Simulation summary

When 6-atom Mg nucleus on a Mo(110) substrate (lowest-energy geometry found, no chemical reaction with the support) is calculated with RPBE (remark: the same calculation in r2SCAN+rVV10 missed its lab check; a larger cell may hold a lower, longer shape), the average adatom–adatom binding energy per atom of the cluster, isolated-adatom reference (positive = attractive) is 0.13 eV, the E_detach (one atom to an isolated adatom) is 0.21 eV, the formation energy per atom with respect to bulk metal is -0.49 eV, the per-atom atomisation energy of the adsorbed cluster into gas-phase atoms, leaving the clean slab is 1.83 eV, the reaction energy for dissociation into adsorbed fragments of 4 and 2 atoms is 0.33 eV and the reaction energy for dissociation into adsorbed fragments of 3 and 3 atoms is 0.32 eV.